| compound | symmetry | method | net spin moment [Bohr magnetons per atom] |
|---|---|---|---|
| MnCo4Pd | P2/m | DFT (LDA) | 1.72 |